Computed values

Compound & Space group & System & Functional & Computed band gap [eV] \\
\hline
Hf₂Co₄Ga₃ & C2/m, monoclinic & (010) surface plane, 4.3 Å thin film & HSE06 & 0.00 \\